formation of the OH⁺ fragment ion via e⁻ + Rh(OH) → Rh + OH⁺ + 2e⁻ in the gas phase | CCSD(T)//ωB97X-D3(BJ) (remark: not checked against measurements; a ground state's spin is unsure; an atom's spin-orbit lowering may be too small) | minimum energy thermochemically required for the reaction at 0 K: 15.94 eV
process HSO₂(g) + e⁻ → SO₂(g) + H⁺(g) + 2e⁻ | CCSD(T)//ωB97X-D3(BJ) (remark: not checked against measurements) | minimum energy thermochemically required for the reaction at 0 K: 14.29 eV
gas-phase dissociative ionization e⁻ + HfCl(NMe2) → Hf(NMe2)⁺ + Cl + 2 e⁻ | PBE0-D3(BJ)//ωB97X-D3(BJ) (remark: not checked against measurements; the spin-orbit correction may lower a closed shell slightly too much) | minimum energy thermochemically required for the reaction at 0 K: 11.07 eV
gas-phase dissociative electron attachment e⁻ + IrMeCl3 → IrCl3⁻ + CH3 | B2GP-PLYP-D3(BJ)//ωB97X-D3(BJ) (remark: not checked against measurements; a ground state's spin is unsure) | minimum energy thermochemically required for the reaction at 0 K: -1.02 eV
dissociative ionization of gaseous TaCl₃(OH) to TaCl₃⁺ + OH + 2e⁻ by electron impact | PBE0-D3(BJ)//ωB97X-D3(BJ) (remark: not checked against measurements) | minimum energy thermochemically required for the reaction at 0 K: 12.36 eV
gas-phase dissociative electron attachment e⁻ + GeMeI → GeMe + I⁻ | ωB97M-V//ωB97X-D3(BJ) (remark: not checked against measurements) | minimum energy thermochemically required for the reaction at 0 K: -0.13 eV
gas-phase DEA reaction GeBrI + e⁻ → GeBr⁻ + I | B2GP-PLYP-D3(BJ)//ωB97X-D3(BJ) (remark: not checked against measurements) | minimum energy thermochemically required for the reaction at 0 K: 1.45 eV
process AlOCl(g) + e⁻ → AlCl(g) + O⁺(g) + 2e⁻ | ωB97M-V//ωB97X-D3(BJ) (remark: not checked against measurements) | minimum energy thermochemically required for the reaction at 0 K: 17.96 eV
the gas-phase dissociative electron attachment e⁻ + Co(CO)2(NO)(N2) → Co(CO)2(N2) + NO⁻ | r2SCAN-D4//ωB97X-D3(BJ) (remark: not checked against measurements) | minimum energy thermochemically required for the reaction at 0 K: 2.10 eV
reaction CHFCl(g) + e⁻ → CHCl⁺(g) + F(g) + 2e⁻ | B2GP-PLYP-D3(BJ)//ωB97X-D3(BJ) (remark: not checked against measurements) | minimum energy thermochemically required for the reaction at 0 K: 13.87 eV
gas-phase dissociative ionization e⁻ + AlCl2(Me-amd) → AlCl2 + Me-amd⁺ (rearranged) + 2 e⁻, Me-amd: N,N'-dimethylacetamidinato | ωB97M-V//ωB97X-D3(BJ) (remark: not checked against measurements) | minimum energy thermochemically required for the reaction at 0 K: 13.56 eV
gas-phase DEA reaction PCl₄ + e⁻ → PCl₃⁻ + Cl | ωB97M-V//ωB97X-D3(BJ) (remark: not checked against measurements) | minimum energy thermochemically required for the reaction at 0 K: -0.34 eV
gas-phase DEA channel BBr₃(thf) + e⁻ → Br⁻ + BBr₂(thf), thf: tetrahydrofuran | B2GP-PLYP-D3(BJ)//ωB97X-D3(BJ) (remark: not checked against measurements) | minimum energy thermochemically required for the reaction at 0 K: 0.89 eV
gas-phase dissociative ionization e⁻ + AsCl2(SMe) → AsCl(SMe)⁺ + Cl + 2 e⁻ | ωB97M-V//ωB97X-D3(BJ) (remark: not checked against measurements) | minimum energy thermochemically required for the reaction at 0 K: 10.79 eV
reaction SnCl₃(NCO)(g) + e⁻ → SnCl₂(NCO)⁺(g) + Cl(g) + 2e⁻ | PBE0-D3(BJ)//ωB97X-D3(BJ) (remark: not checked against measurements) | minimum energy thermochemically required for the reaction at 0 K: 12.15 eV
gas-phase dissociative ionization e⁻ + GaMe(NH3) → Ga(NH3)⁺ + CH3 + 2 e⁻ | ωB97M-V//ωB97X-D3(BJ) (remark: not checked against measurements) | minimum energy thermochemically required for the reaction at 0 K: 7.57 eV